DFT results

With AK13, we obtain for rhombohedral ordered Sn₀.₅Si₁.₅O₃ (R3̄) a harmonic mean of the directional hole effective masses of 0.591 m₀.

With PBE0, we obtain for V2CoIrSi2 (P-4m2) a calculated energy band gap of 1.81 eV.